Within rev-vdW-DF2, an ordered monolayer of the sulfonic acid C18H38O3S (R-SO3H → RSO3* + ½ H2, R = octadecyl) on pristine (0001) facet of Co (surface density 3.17 molecules per nm², 1 in each cell) (remark: this kind of calculation missed its lab check; such tilts were far too large) is found to have a tilt of the tails from the surface normal of 55 degrees.